Calculated properties

| crystal | symmetry | theory | result |
|---|---|---|---|
| NaTlOsCl6 (sodium thallium osmium chloride) | C2 | r2SCAN+rVV10 | density-of-states mass of conduction electrons 7.1 mₑ; effective conduction band density of states (300 K) 4.8e+20 cm⁻³; ΔE to next CB (same spin) 0.01 eV; effective mass of holes 4.3 mₑ; hole density-of-states effective mass 3.7 mₑ; effective DOS Nv (T = 300 K) 1.8e+20 cm⁻³ |
| Rb2MnV2O7 (rubidium manganese vanadium oxide) | P42/mnm | r2SCAN+U | density-of-states mass of conduction electrons 19 mₑ; effective conduction band density of states (300 K) 2.1e+21 cm⁻³; ΔE to next CB (same spin) 0.00 eV; hole density-of-states effective mass 28 mₑ; effective DOS Nv (T = 300 K) 3.7e+21 cm⁻³; VB1–VB2 splitting in the spin channel of the VBM 0.00 eV |